Computed values

According to RPBE//rev-vdW-DF2, the reaction SiHF3* → SiHF2* + F* on Ir(111) (remark: it probably has a faster way to split) has an Ea,app (from the gas-phase reactant) of 1.52 eV.
At the ωB97M-V/SMD//B3LYP-D4 with 12 explicit outer waters and a learned potential's vibrations level, the aqueous conversion of [CrF(H2O)5]⁺ (octahedral, quintet) to [CrF(H2O)4]⁺ (square pyramidal, quintet) (H₂O(l) used to balance the equation) (remark: not checked against measurements; unsure by about 10 kJ/mol) shows a standard Gibbs energy change (ΔG°, 25 °C) of 8.0 kJ mol⁻¹.
At the HSE06 on r²SCAN geometries level, an In atom (bonded to 5 O; 3.72 Å from the defect) at an O vacancy holding one H (charge +1; as H on metal; the missing O was bonded to 2 Ga and 1 Zn; nearest metals Ga at 1.8 Å, Zn at 1.9 Å, Ga at 2.6 Å, Ga at 2.7 Å and Ga at 3.7 Å) in amorphous mixed oxide of indium, gallium and zinc in the atomic proportions 2:1:1 (remark: such values missed their lab check, which had only other elements; a learned potential made the glass) shows a nuclear quadrupole interaction constant C_Q(¹¹⁵In) of 127 MHz.
At the optB88-vdW//rev-vdW-DF2 level, the reaction Mo(NH3)(CO)2* → Mo(NH2)(CO)2* + H* on Mo/N-terminated β-Mo2N(001) (remark: this method puts whole depositions too far uphill; the surface itself rearranges) shows a reaction energy with each species adsorbed separately of -0.40 eV.
At the PBEsol ΔSCF on r²SCAN geometries level, an Al atom (bonded to 5 O at 1.80 to 2.06 Å and 1 N at 1.99 Å; 2.1 Å into the amorphous Al2O3 from the electrode's outer plane) in a stack of sandwich of non-crystalline Al2O3 between TaN(001) slabs (oxygen content raised by 4.8 atoms per nm²) (remark: atoms' shifts narrowly missed their lab check; one small model of the interface; the stack has a lower, rebuilt form; the oxide's binding energies are probably too high) shows a Fermi-level-referenced Al 2p binding energy (calibrated with one measured line) of 75.00 eV.
At the RPBE on rescaled rev-vdW-DF2 geometries level, a subsurface P interstitial in NiSi(111) (Ni/Si termination) (axes b < a < c, 1.3 P atoms/nm², most stable site 2.15 to 4.3 Å deep) (remark: the same calculation in rev-vdW-DF2 missed its lab check on pure metals; metastable, as a structure with a displaced host atom lies over 1 eV lower) shows an E_abs(P) vs. PH3(g) − 3/2 H2(g) (exothermic if < 0) of 3.39 eV and an E − E(P on surface) of 4.28 eV.
At the r²SCAN level, self-localized holes in the peroxide configuration (q = +2) in an amorphous Ga-Zn-O network with 5 Ga to every 1 Zn (on atoms within a few Å of an O site at the top of the valence band, originally bonded to Zn at 1.89 Å, Ga at 1.90 Å, Zn at 1.95 Å, Fermi level at the conduction band minimum, against the perfect film) (remark: a learned potential made the glass; not checked against measurements, and a related check on crystals missed; one site in one model; the holes would rather be in the valence band) shows an energy of formation for charge state +2 of 4.52 eV.
According to r²SCAN+rVV10, an inhibitor layer of HCOOH (bound by HCOOH + NH2* → CHO2* + NH3) on amorphous Si3N4, surface groups: 4.3 NH2/nm² + 4.3 NH/nm² (1.16 nm² periodic slab model) (remark: this method missed its lab check on layers' densities and losses; one patch of a glass that a learned potential made; the slab has a lower form) has an areal density at saturation (limit: no sites left, or further molecules bound more than 0.6 eV less strongly than the first) of 4.3 molecules per nm².
According to HSE06-D3//r²SCAN+rVV10, AlMe3 adsorbed on fluorinated hexagonal La2O3(0001), with 15.0 F per nm² (coverage 0.83 per nm², intact) (remark: not checked against measurements; one of several forms of this termination; counts from the monomer, though the vapour can be largely dimers; the surface is metastable, as it has a lower form) has an adsorbate binding energy Eb (more negative = stronger binding) of -1.51 eV.
At the r²SCAN+rVV10 level, Zn+Si co-substituted rocksalt AlN (cation-site fractions: 25% Zn, 25% Si) (fully relaxed Al24Zn12Si12N48 supercell, one special quasi-random structure) shows a Bader charge of Al (average) of 2.54 e, a Bader charge of Si (average) of 3.13 e, a Bader charge of Zn (average) of 1.22 e and a Bader charge of N (average) of -2.35 e.
At the HSE level, one N atom replacing one O atom in amorphous In-Ga oxide (In:Ga atomic ratio 1:5) (at an O site with original Ga–O bond lengths of 1.83, 1.95 and 1.95 Å) (remark: a learned potential made the glass; not checked against measurements, and a related check on crystals missed; a single hole may be bound too weakly; one site in one model) shows an effective electron–electron correlation energy U of 0.55 eV.
According to ωB97X-D3(BJ), TS(Rh(CH2CHCH2)(CO)2 + HCl → RhH(CH2CHCH2)Cl(CO)2, gas-phase oxidative addition) (singlet PES) has a r_Cl–H (breaking bond) of 1.74 angstrom, a Mayer bond index of the breaking Cl···H bond of 0.33, a distance between the Rh and Cl atoms of the bond being made of 2.51 angstrom, a Mayer bond order (MBO) of the Rh–Cl bond being formed of 0.61, a distance between the Rh and H atoms of the bond being made of 1.59 angstrom and a Mayer bond order (MBO) of the Rh–H bond being formed of 0.58.